DFT results

compound & space group & theory & calculated smallest direct band-gap energy Eg,dir [eV] \\
\hline
gadolinium indium oxide GdIn3O6 & Pc & DFT-r2SCAN & 1.18 \\